DFT results

Cu (copper) [Fm3̄m], substitutional-interstitial Ir-C pair (Ir on the Cu site), supercell of 108 sites, pair distance 4.08 Å, 1 shared host neighbour, C with 6 neighbouring Cu / DFT (r2SCAN) / minimum C-Cu distance 1.89 Å
elementary step AlH₂(CH₂CHCH₂)* + * → AlH(CH₂CHCH₂)* + H* on NiAl(100) with Al termination / rev-vdW-DF2 / TS Al···H distance (bond cleavage) 3.30 Å / imaginary frequency of the transition state (magnitude, rigid slab) 370 cm⁻¹ / net Bader charge on the adsorbate in the activated complex -2.59 e / E_ZPE(TS) − E_ZPE(IS) -0.06 eV
pristine (010) facet of β-phase Ga₂O₃, Si atom (bonded to 2 N and 2 C) of intact adsorbed SiMe2(NMe2)2, areal coverage of 0.73 per square nanometer / r2SCAN ΔSCF on r2SCAN+rVV10 geometries (remark: not checked against measurements; the surface is metastable, as it has a lower form; at best metastable, as a reacted form is lower) / change in Si 2p3/2 binding energy from that of Si bonded to 2 N and 2 C in bis(dimethylamino)dimethylsilane (BDMADMS) vapour 2.12 eV / initial-state part of the Si 2p3/2 shift (relative to Si bonded to 2 N and 2 C in gaseous SiMe2(NMe2)2) 3.18 eV / final-state (screening) part of the Si 2p3/2 shift (relative to Si bonded to 2 N and 2 C in gaseous SiMe2(NMe2)2) -1.06 eV
As₂Se₃ (amorphous), reaction As-Se + H2 → As-H + H-Se of one molecule with one As-Se bond, at one 2.46 Å bond picked as typical, with the attacked As bonded to 3 Se, and the leaving Se to 1 Se and 1 As at an angle of 108° to the bond / r2SCAN+rVV10 (remark: this method missed its lab check on reaction energies; a learned potential made the glass) / Gibbs energy of reaction ΔrG (25 °C, all partial pressures 1 bar) 0.76 eV / Gibbs energy of reaction ΔrG (400 °C, all partial pressures 1 bar) 1.21 eV / Gibbs energy of reaction ΔrG (900 °C, all partial pressures 1 bar) 1.79 eV
Cl-capped Si(111) with Cl bonded 1:1 to the top-layer Si atoms, surface Si atom (bonded to 3 Si, and to F of the adsorbate; 5.4 Å below the adsorbate-free surface's top heavy atom) beside reacted F2 (split into 2 × F (on Si)), areal coverage of 0.87 per square nanometer / r2SCAN on r2SCAN+rVV10 geometries (remark: other products may be lower) / ground-state Bader charge of Si 0.60 e / final-state Bader charge of Si, including the core-hole charge -0.41 e
formation of Rh(PF₃)₄ and OH from RhH(PF₃)₄ and a free O atom via gas-phase abstraction / r2SCAN-D4//ωB97X-D3(BJ) (remark: the same calculation in ωB97M-V missed its lab check on transition metals' reaction enthalpies) / ΔH of reaction at 298 K -120.6 kJ mol⁻¹
B/Rh(100) adlayer system with atomic B, lateral cell area: 1.16 nm² / RPBE//rev-vdW-DF2 / E_f per adsorbate at 0.9 nm⁻² (average, referenced to BH₃(g) and H₂(g)) -2.02 eV / E_f per adsorbate at 2.6 nm⁻² (average, referenced to BH₃(g) and H₂(g)) -2.00 eV / E_f per adsorbate at 5.2 nm⁻² (average, referenced to BH₃(g) and H₂(g)) -1.88 eV / E_f per adsorbate at 7.7 nm⁻² (average, referenced to BH₃(g) and H₂(g)) -1.76 eV
β-Si₃N₄(0001) with 6.0 NH₂/nm² and 6.0 NH/nm², band of the wag of NH2 bonded to Hf and Si (the lower in wavenumber of 2 such; one mode per cell) at the reacting site after the step N-H* + N-Hf(NH2)3* → (N)2Hf(NH2)2* + NH3 (earlier: HfCl4 binds at N-H and loses Cl as HCl, then NH3 replaces the grafted group's Cl with NH2, releasing HCl (three times)), A_cell = 1.5 nm² / r2SCAN+rVV10 (remark: such values missed their lab check in r2SCAN+rVV10; the product may have lower forms; less sure, as it couples to atoms that were held) / band position (harmonic approximation) 735 cm⁻¹
hydroxylated monoclinic ZrO₂(1̄11) surface (4.5 bridging OH/nm²), C atom (bonded to N and 2 C; C-N 1.37 Å, C-C 1.40 to 1.41 Å) of intact adsorbed benzotriazole, areal coverage of 0.75 per square nanometer / HSE06 ΔSCF on r2SCAN+rVV10 geometries (remark: not checked against measurements; at best metastable, as a reacted form is lower; a bond of the surface opens) / core-level C 1s binding-energy shift (relative to C bonded to N and 2 C in gaseous benzotriazole, 1.38, 1.40 and 1.41 Å from its heavy neighbours) -0.60 eV
amorphous Ga-Zn-O with Ga:Zn = 5:1, Ga atom (bonded to 4 O; 3.31 Å from the defect) at an O vacancy with one H 2.2 Å away (charge -1; as H on metal; the missing O was bonded to 2 Ga and 1 Zn; the metals nearest to the vacant site are Ga at 1.6 Å, Ga at 1.7 Å, Zn at 2.4 Å, Ga at 3.0 Å and Ga at 3.1 Å) / DFT (r2SCAN) (remark: not checked against measurements; a learned potential made the glass; metals trap two of the electrons; without the cell's charged background, about 0.2 eV higher per unit of positive charge; with the core hole its sign may differ) / Ga 1s binding energy shift in the initial-state approximation, relative to the Ga mean in the pristine film 0.31 eV / defect-induced initial-state shift in the Ga 1s binding energy of the same atom 0.06 eV
amorphous InGaZnO₄ with 6.9 OH/nm², those unreacted O-H bonds that were held in place (5 per cell) around the step O-H* + O-SiMe2(NMe2)* → (O)2SiMe2* + HNMe2 (earlier: SiMe2(NMe2)2 binds at O-H and loses NMe2 as HNMe2), A_cell = 1.2 nm² / finite-field PBEsol (remark: not checked against measurements; one small patch, and a learned potential made the glass; each bond is taken as a local mode) / summed IR stretch intensity (before the step, E ⊥ surface) 48 km/mol
defect complex of an oxygen vacancy and an added sulfur atom near the a-La₂O₃/a-SiO₂ heterointerface, 0.5 angstroms inside the La₂O₃ (amorphous) from interface 1 / hybrid DFT (HSE06) (remark: one site in one model; includes a wider rearrangement of the stack; this method missed its lab check) / (+2/0) charge transition level above the VBM of amorphous La₂O₃ 1.71 eV